{"compound": "orthorhombic calcium zirconium oxide (Ca3Zr2O7)", "space_group": "Cmc21", "method": "an optimally tuned hybrid (PBE-based)", "tuned share of exact exchange at short range [%]": 27.0, "spread of the Wannier function that it's tuned on [Å²]": 1.15}
{"compound": "monoclinic LiGdP4O12 (lithium gadolinium tetraphosphate)", "space_group": "C2/c", "method": "r²SCAN", "bulk modulus [GPa]": 60}